DFT results

## CuMnBiSe$_3$ (space group No. 11), (0 1 0) slab, 7.9 Å thick film
r2SCAN meta-GGA results
remark: not the ground state
max. atomic spin moment m$_s$: 4.416 μB

## ordered Hf$_{0.5}$Ti$_{0.5}$Br$_3$ (space group No. 162)
PBEsol+SOC results
remark: doubtful
max. atomic spin moment m$_s$: 0.415 μB

## MoSn$_4$S$_{10}$ (space group No. 12)
HSE06 hybrid DFT results
max. atomic spin moment m$_s$: 1.497 μB

## BaSrRu$_2$Ir$_2$O$_{12}$ (space group No. 5)
HSE06 hybrid DFT results
remark: doubtful
max. atomic spin moment m$_s$: 1.942 μB

## UVC$_2$ (space group No. 62), (1 0 0) slab, 5.5 Å thick film
PBEsol+SOC results
remark: doubtful: differences from other cells or methods may come from unequal k-meshes, smearings or other settings
max. atomic spin moment m$_s$: 1.127 μB

## LiCaN (space group No. 131), neutral missing Ca atom, cell size N$_{atoms}$ = 24
DFT (PBEsol) results
max. atomic spin moment m$_s$: 0.313 μB

## La4MnOS6 (space group P63mc)
LAK results
remark: not the ground state
max. atomic spin moment m$_s$: 4.394 μB

## Cu5As2O10 (space group P-1)
DFT-LDA results
max. atomic spin moment m$_s$: 0.000 μB

## pseudobrookite-type FeTi$_2$O$_5$, (0 0 1) slab, 20.0 Å thick film
r2SCAN+rVV10 results
max. atomic spin moment m$_s$: 3.544 μB

## VP$_2$O$_7$ (space group No. 1)
r2SCAN meta-GGA results
max. atomic spin moment m$_s$: 0.784 μB

## Ba$_2$Mn$_2$As$_2$O (space group No. 12)
LDA+U results
max. atomic spin moment m$_s$: 4.464 μB

## MgMn$_2$Cl$_6$ (space group No. 12)
vdW-DF2 results
remark: not the ground state
max. atomic spin moment m$_s$: 4.452 μB